[PET-OMAD-S+D3(BJ) (machine-learned potential)] tetragonal ordered HgSn0.5Si0.5P2 (space group I-4): G_Hill = 31.70 GPa, Hill Young's modulus E_H = 84.03 GPa, C11 = 109.1 GPa, C12 = 66.45 GPa, C13 = 67.03 GPa, C33 = 103.0 GPa
[PET-OMat-S (machine-learned potential)] tetragonal Mn2FePt2CoAl2 (space group P-4m2): G_Hill = 75.52 GPa, Hill Young's modulus E_H = 199.5 GPa, C11 = 315.7 GPa, C12 = 83.14 GPa, C13 = 158.7 GPa, C33 = 239.3 GPa
[PBEsol] rhombohedral NaScSn2O6 (space group R3): G_Hill = 71.28 GPa, Hill Young's modulus E_H = 184.1 GPa, C11 = 257.1 GPa, C12 = 118.5 GPa, C13 = 92.48 GPa
[r2SCAN] tetragonal Gd3TiO (space group P-4m2), on the lattice of Gd3ZrO (remark: doubtful): G_Hill = 34.65 GPa, Hill Young's modulus E_H = 87.58 GPa, C11 = 85.35 GPa, C12 = 47.78 GPa, C13 = 47.85 GPa, C33 = 99.86 GPa
[MACE-MPA-0 (machine-learned potential)] tetragonal Sc2CoIn (space group P4/mmm): G_Hill = 37.28 GPa, Hill Young's modulus E_H = 97.52 GPa, C11 = 144.8 GPa, C12 = 38.82 GPa, C13 = 74.52 GPa, C33 = 98.09 GPa
[r2SCAN] cubic Sr3MgO4 (space group Pm-3m): G_Hill = 66.67 GPa, Hill Young's modulus E_H = 164.4 GPa, C11 = 201.9 GPa, C12 = 52.87 GPa, C44 = 61.90 GPa
[MACE-MPA-0 (machine-learned potential)] tetragonal Ta4MoFe3 (space group I4/mmm): G_Hill = 83.21 GPa, Hill Young's modulus E_H = 221.9 GPa, C11 = 333.6 GPa, C12 = 184.3 GPa, C13 = 156.5 GPa, C33 = 341.4 GPa
[LDA] Tl2S (space group P-3m1) (remark: doubtful: it relaxed to a cell whose proportions differ from the given one's by over 8%): G_Hill = 12.99 GPa, Hill Young's modulus E_H = 33.71 GPa, C11 = 50.87 GPa, C12 = 11.87 GPa, C13 = 23.91 GPa, C33 = 31.03 GPa
[MACE-MPA-0 (machine-learned potential)] tetragonal Cu3AlS4 (space group I-42m): G_Hill = 24.94 GPa, Hill Young's modulus E_H = 67.43 GPa, C11 = 93.72 GPa, C12 = 66.77 GPa, C13 = 67.09 GPa, C33 = 94.43 GPa
[PET-MAD-S 1.6 (machine-learned potential)] tetragonal ordered SrZn1.5Cd2.5 (space group P-4m2): G_Hill = 17.37 GPa, Hill Young's modulus E_H = 46.24 GPa, C11 = 72.17 GPa, C12 = 21.28 GPa, C13 = 41.10 GPa, C33 = 60.75 GPa
[PBEsol+D3] trigonal TePCl (space group P3m1): G_Hill = 26.37 GPa, Hill Young's modulus E_H = 65.86 GPa, C11 = 107.9 GPa, C12 = 26.96 GPa, C13 = 24.86 GPa
[PET-OMat-S (machine-learned potential)] tetragonal AgSn5Sb4 (space group I4/mmm): G_Hill = 17.85 GPa, Hill Young's modulus E_H = 47.95 GPa, C11 = 77.15 GPa, C12 = 55.72 GPa, C13 = 20.88 GPa, C33 = 110.3 GPa
[PET-OMAD-S (machine-learned potential)] rhombohedral Li3LaAg4 (space group R-3m): G_Hill = 11.78 GPa, Hill Young's modulus E_H = 32.35 GPa, C11 = 66.67 GPa, C12 = 29.96 GPa, C13 = 30.68 GPa, C33 = 66.19 GPa
[r2SCAN] tetragonal Mg2CuAlS4 (space group I-42m): G_Hill = 26.75 GPa, Hill Young's modulus E_H = 71.37 GPa, C11 = 91.24 GPa, C12 = 60.39 GPa, C13 = 60.97 GPa
[PET-OMat-S (machine-learned potential)] tetragonal Mo2FeGaN (space group P4/mmm): G_Hill = 101.7 GPa, Hill Young's modulus E_H = 262.8 GPa, C11 = 442.3 GPa, C12 = 121.3 GPa, C13 = 117.4 GPa, C33 = 319.4 GPa
[PET-OMAD-S (machine-learned potential)] trigonal Ga2AlAs2Sb (space group P3m1): G_Hill = 31.05 GPa, Hill Young's modulus E_H = 78.97 GPa, C11 = 99.40 GPa, C12 = 39.92 GPa, C13 = 29.78 GPa, C33 = 122.1 GPa